Calculated properties

## monoclinic AuBaSbTe3 in P21/m
r2SCAN+rVV10 results
density of states effective mass for electrons: 0.52 mₑ
electron effective density of states (Nc) at room temperature: 9.4e+18 cm^-3
gap to the next-higher conduction band: 0.31 eV
m_h*: 0.80 mₑ
hole DOS mass m_dh: 2.5 mₑ
N_v at room temperature: 9.7e+19 cm^-3

## monoclinic Zn3PAt3 in Pm
r2SCAN+rVV10 results
density of states effective mass for electrons: 0.13 mₑ
electron effective density of states (Nc) at room temperature: 1.2e+18 cm^-3
gap to the next-higher conduction band: 0.70 eV
m_h*: 0.88 mₑ
hole DOS mass m_dh: 1.3 mₑ
N_v at room temperature: 3.7e+19 cm^-3

## YGaIrO6 in P-31c
DFT-r2SCAN results
density of states effective mass for electrons: 3.4 mₑ
electron effective density of states (Nc) at room temperature: 1.6e+20 cm^-3
splitting between the lowest CB and the next like-spin CB: 0.00 eV
m_h*: 2.6 mₑ
hole DOS mass m_dh: 4.2 mₑ
N_v at room temperature: 2.1e+20 cm^-3

## monoclinic CeCa2LiTe4 in P2/m
r2SCAN+rVV10 results
density of states effective mass for electrons: 0.77 mₑ
electron effective density of states (Nc) at room temperature: 1.7e+19 cm^-3
splitting between the lowest CB and the next like-spin CB: 0.27 eV
hole DOS mass m_dh: 28 mₑ
N_v at room temperature: 3.6e+21 cm^-3
energy separation to the next valence band of the same spin: 0.52 eV